According to r2SCAN meta-GGA, Ni dopant at the coincident-lattice interphase boundary between Rh(111) and body-centred cubic Ta(110) (solute substituted into the most open Rh site, one per 0.75 nm², 6:5 surface cells matched, rotation angle 19.5°, Ta strains -0.4% and -2.4%) (remark: not checked against measurements; an idealized interface, with no sites tried inside the Ta) has a segregation energy from a substitutional site in bulk Rh (negative if bound) of 0.10 eV.
According to r2SCAN+rVV10, Co impurity at the coincidence-matched Rh(111)/bilayer-graphene heterointerface (solute replacing Rh at its most compressed site, area per solute 0.81 nm², 13:16 surface unit-cell matching, misorientation 13.9°, graphene ε = -1.6% / -1.6%) (remark: not checked against measurements; an idealized interface, with no sites tried inside the graphene) has a segregation energy from a substitutional site in bulk Rh (negative if bound) of -0.28 eV.
At the DFT (PBEsol) level, In-doped Σ3 (112)[1-10] symmetric tilt grain boundary of fcc Rh (A = 0.71 nm² per solute) (remark: the same calculation in r2SCAN missed its lab check) shows a segregation energy from a substitutional site in bulk Rh (negative if bound) (most stable site) of -0.42 eV.